First-principles data

BLYP run on AlB2-type niobium diboride (space group P6/mmm) finished: frequency of the lowest Γ-point optical mode (negative values denote imaginary frequencies) = 373.9 cm^-1
PBEsol run on Mg2Rh (space group I4/mcm) finished: frequency of the lowest Γ-point optical mode (negative values denote imaginary frequencies) = 90.10 cm^-1, ab-plane electron-phonon resistivity at 300 K = 5.190 μΩ cm, phonon-limited resistivity along the c axis at 300 K = 10.84 μΩ cm, λe-ph = 0.186, electron mean free path λ (300 K) = 19.65 nm